{"formula": "monoclinic (P21/c) HfO2 with Y on 12.5% of the cation sites, Si on 6.25% of the cation sites and compensating vacancies on 3.12% of the O sites", "case": "stress-free, one quasi-random Hf26Y4Si2O62 cell", "xc": "r2SCAN+rVV10", "effective coordination number of yttrium": 6.7, "average bond length l_av of Y [Å]": 2.265, "effective coordination number of hafnium": 6.4, "average bond length l_av of Hf [Å]": 2.115, "effective coordination number of silicon": 4.3, "average bond length l_av of Si [Å]": 1.699}
{"formula": "reduced-density amorphous InGaZnO4 (ρ = 4.75 g cm⁻³)", "case": "Zn atom (bonded to 4 O; 3.96 Å from the defect) at an O vacancy holding one H (charge +1; as H on metal; the missing O was bonded to 2 In and 1 Zn; nearest metals In at 1.7 Å, In at 2.4 Å, Ga at 3.1 Å, Zn at 3.3 Å and In at 3.6 Å)", "xc": "DFT (r2SCAN)", "remark": "such values missed their lab check; a learned potential made the glass", "⁶⁷Zn quadrupolar coupling constant C_Q [MHz]": 33.1, "η (EFG)": 0.38}
{"formula": "gaseous InH(NH2)2⁺", "case": "doublet, cation of: diamidohydridoindium", "xc": "ωB97X-D3(BJ)", "indium–hydrogen distance (centre to ligand) [Å]": 1.655, "smallest indium–nitrogen internuclear separation (central atom to ligand) [Å]": 1.942, "longest center-to-ligand In–N distance [Å]": 2.305, "minimum H-In-N angle [degrees]": 105, "∠(H–In–N)_max [degrees]": 157, "θ(N–In–N) [degrees]": 97}
{"formula": "Cu (copper)", "sg": "Fm-3m, cubic", "case": "one boron atom captured by a single vacancy, B coordinated by 12 Cu, vacancy formation energy included, B from B2H6 releasing H2", "xc": "r2SCAN+rVV10 on rescaled r2SCAN geometries", "remark": "not checked against measurements", "E_sol (no ZPE) [eV]": 1.79, "energy of dissolution (r2SCAN ZPVE included) [eV]": 1.37}
{"formula": "an isolated pair of neutral F and W atoms", "case": "lowest electronic state found, the interaction energy over the bare nuclei's repulsion", "xc": "scalar-relativistic r2SCAN", "remark": "not checked against measurements", "screening function at an interatomic distance of 0.5 Å": 0.0504, "screening function at an interatomic distance of 0.6 Å": 0.0328, "screening function at an interatomic distance of 0.7 Å": 0.0211}
{"formula": "hydroxylated hexagonal La2O3(0001), with 10.0 OH per nm²", "case": "reaction O-H* + MoO2Cl2 → O-MoO2Cl* + HCl (first ligand exchange), 1.20 nm² cell", "xc": "ωB97M-V//r2SCAN+rVV10", "remark": "not checked against measurements", "energy of reaction between isolated reactants and isolated products [eV]": -1.42, "reaction energy from separated reactants to separated products, best site found [eV]": -1.66, "energy of the adsorbed products relative to the separated reactants, before desorption [eV]": -1.70, "E_des (product) [eV]": 0.29}
{"formula": "the Σ21 (111) twist grain boundary in rock-salt MgO", "xc": "DFT-PBEsol", "remark": "from thin grains and few k-points, so it can be tenths of an eV off; the two grains' band edges are offset, which narrows the gap", "topmost occupied level with respect to the bulk VBM [eV]": 0.04, "lowest unoccupied level relative to the bulk CBM [eV]": -0.03}
{"formula": "gaseous AuMe3(C2H4)", "xc": "PBE0-D3(BJ)", "dipole moment [D]": 2.15, "highest occupied molecular orbital (HOMO) energy [eV]": -6.59, "calculated HOMO–LUMO gap [eV]": 6.24, "ZPVE [kJ/mol]": 432.7, "entropy at 298 K and standard pressure [J/(mol K)]": 411, "harmonic ν̃ of the most intense IR band [cm-1]": 3046}